DFT (r2SCAN) run on KCuSe (space group P63/mmc, No. 194) finished: avg. on-site spring constant k of K = 34 N/m, avg. on-site spring constant k of Cu = 68 N/m, avg. on-site spring constant k of Se = 102 N/m
DFT (r2SCAN) run on lead(II) perrhenate (PbRe2O8) (space group P31m, No. 157) finished: avg. on-site spring constant k of Pb = 70 N/m, avg. on-site spring constant k of Re = 1252 N/m, avg. on-site spring constant k of O = 300 N/m
DFT (r2SCAN) run on Cu2HgSnSe2S2 (space group C2) finished: avg. on-site spring constant k of Cu = 57 N/m, avg. on-site spring constant k of Hg = 63 N/m, avg. on-site spring constant k of Sn = 181 N/m, avg. on-site spring constant k of Se = 119 N/m, avg. on-site spring constant k of S = 130 N/m
DFT (r2SCAN) run on L12 HfIr3 finished: avg. on-site spring constant k of Hf = 222 N/m, avg. on-site spring constant k of Ir = 226 N/m
r2SCAN+rVV10 run on ordered In0.25Ga0.75Sb (space group P-43m, No. 215) finished: avg. on-site spring constant k of In = 131 N/m, avg. on-site spring constant k of Ga = 121 N/m, avg. on-site spring constant k of Sb = 146 N/m
r2SCAN+U run on MgNiP2O7 (space group C2, No. 5) finished: avg. on-site spring constant k of Mg = 145 N/m, avg. on-site spring constant k of Ni = 174 N/m, avg. on-site spring constant k of P = 1022 N/m, avg. on-site spring constant k of O = 376 N/m
r2SCAN+rVV10 run on ordered W0.75Mo0.25Te1.5Se0.5 (space group P-6m2, No. 187) finished: avg. on-site spring constant k of W = 298 N/m, avg. on-site spring constant k of Mo = 283 N/m, avg. on-site spring constant k of Te = 179 N/m, avg. on-site spring constant k of Se = 176 N/m
r2SCAN+rVV10 run on GaAlS3 (space group Cmc21, No. 36) finished: avg. on-site spring constant k of Ga = 205 N/m, avg. on-site spring constant k of Al = 134 N/m, avg. on-site spring constant k of S = 158 N/m
r2SCAN+rVV10 run on Hf2ZrS6 (space group C2/m, No. 12) finished: avg. on-site spring constant k of Hf = 186 N/m, avg. on-site spring constant k of Zr = 177 N/m, avg. on-site spring constant k of S = 135 N/m
DFT (r2SCAN) run on PdAs2O6 (space group P-31m) finished: avg. on-site spring constant k of Pd = 172 N/m, avg. on-site spring constant k of As = 572 N/m, avg. on-site spring constant k of O = 282 N/m
r2SCAN+rVV10 run on KSnAsS5 (space group Pbam, No. 55) finished: avg. on-site spring constant k of K = 25 N/m, avg. on-site spring constant k of Sn = 175 N/m, avg. on-site spring constant k of As = 191 N/m, avg. on-site spring constant k of S = 133 N/m
DFT (r2SCAN) run on Ag5MgSbO6 (space group P-31c, No. 163) finished: avg. on-site spring constant k of Ag = 117 N/m, avg. on-site spring constant k of Mg = 134 N/m, avg. on-site spring constant k of Sb = 489 N/m, avg. on-site spring constant k of O = 187 N/m
DFT (r2SCAN) run on Pd13Te3 (space group Fd-3m, No. 227) finished: avg. on-site spring constant k of Pd = 93 N/m, avg. on-site spring constant k of Te = 127 N/m
DFT (r2SCAN) run on Sr2AgF8 (space group Immm, No. 71) finished: avg. on-site spring constant k of Ag = 461 N/m, avg. on-site spring constant k of Sr = 94 N/m, avg. on-site spring constant k of F = 98 N/m
DFT (r2SCAN) run on NaBa3RuO6 (space group R-3c, No. 167) finished: avg. on-site spring constant k of Na = 65 N/m, avg. on-site spring constant k of Ba = 109 N/m, avg. on-site spring constant k of Ru = 506 N/m, avg. on-site spring constant k of O = 138 N/m
DFT (r2SCAN) run on Sc7BCl12 (space group R3, No. 146) finished: avg. on-site spring constant k of Sc = 142 N/m, avg. on-site spring constant k of B = 153 N/m, avg. on-site spring constant k of Cl = 77 N/m
r2SCAN+rVV10 run on SrInAs (space group Pnma) finished: avg. on-site spring constant k of Sr = 55 N/m, avg. on-site spring constant k of In = 106 N/m, avg. on-site spring constant k of As = 88 N/m
DFT (r2SCAN) run on Na2Y2O(BO3)2 (space group P21/c) finished: avg. on-site spring constant k of Na = 55 N/m, avg. on-site spring constant k of Y = 237 N/m, avg. on-site spring constant k of B = 625 N/m, avg. on-site spring constant k of O = 289 N/m
DFT (r2SCAN) run on AgCuPO4 (space group I-4, No. 82) finished: avg. on-site spring constant k of Ag = 68 N/m, avg. on-site spring constant k of Cu = 174 N/m, avg. on-site spring constant k of P = 904 N/m, avg. on-site spring constant k of O = 315 N/m
DFT (r2SCAN) run on orthorhombic sodium tantalum oxide (space group Pnma, No. 62) finished: avg. on-site spring constant k of Na = 46 N/m, avg. on-site spring constant k of Ta = 475 N/m, avg. on-site spring constant k of O = 216 N/m
r2SCAN+U run on Fe2V(PO4)3 (space group C2/c) finished: avg. on-site spring constant k of Fe = 288 N/m, avg. on-site spring constant k of V = 247 N/m, avg. on-site spring constant k of P = 973 N/m, avg. on-site spring constant k of O = 350 N/m
DFT (r2SCAN) run on HoPdZn (space group P-62m) finished: avg. on-site spring constant k of Ho = 88 N/m, avg. on-site spring constant k of Pd = 81 N/m, avg. on-site spring constant k of Zn = 68 N/m
DFT (r2SCAN) run on YCuSnSe3 (space group P21/m, No. 11) finished: avg. on-site spring constant k of Y = 110 N/m, avg. on-site spring constant k of Cu = 52 N/m, avg. on-site spring constant k of Sn = 59 N/m, avg. on-site spring constant k of Se = 94 N/m
DFT (r2SCAN) run on Ca5Ir3O12 (space group P-62m, No. 189) finished: avg. on-site spring constant k of Ca = 129 N/m, avg. on-site spring constant k of Ir = 589 N/m, avg. on-site spring constant k of O = 198 N/m
DFT (r2SCAN) run on cobalt iodate (Co(IO3)2) (space group P21, No. 4) finished: avg. on-site spring constant k of Co = 162 N/m, avg. on-site spring constant k of I = 580 N/m, avg. on-site spring constant k of O = 205 N/m
DFT (r2SCAN) run on HfV4S8 (space group P63/mmc, No. 194) finished: avg. on-site spring constant k of Hf = 172 N/m, avg. on-site spring constant k of V = 244 N/m, avg. on-site spring constant k of S = 167 N/m
DFT (r2SCAN) run on CaPtGeO6 (space group P-31c, No. 163) finished: avg. on-site spring constant k of Ca = 102 N/m, avg. on-site spring constant k of Pt = 763 N/m, avg. on-site spring constant k of Ge = 327 N/m, avg. on-site spring constant k of O = 225 N/m
r2SCAN+rVV10 run on CdIn4As4S (space group R3m, No. 160) finished: avg. on-site spring constant k of Cd = 79 N/m, avg. on-site spring constant k of In = 138 N/m, avg. on-site spring constant k of As = 154 N/m, avg. on-site spring constant k of S = 108 N/m
DFT (r2SCAN) run on DyAgSn (space group P63mc) finished: avg. on-site spring constant k of Dy = 97 N/m, avg. on-site spring constant k of Ag = 78 N/m, avg. on-site spring constant k of Sn = 120 N/m
DFT (r2SCAN) run on Gd3WO6Cl3 (space group P63/m, No. 176) finished: avg. on-site spring constant k of Gd = 150 N/m, avg. on-site spring constant k of W = 687 N/m, avg. on-site spring constant k of O = 224 N/m, avg. on-site spring constant k of Cl = 80 N/m
DFT (r2SCAN) run on ZrCr2 (space group Cmcm, No. 63) finished: avg. on-site spring constant k of Zr = 108 N/m, avg. on-site spring constant k of Cr = 119 N/m
DFT (r2SCAN) run on KCo2Se2 (space group I4/mmm, No. 139) finished: avg. on-site spring constant k of K = 27 N/m, avg. on-site spring constant k of Co = 103 N/m, avg. on-site spring constant k of Se = 119 N/m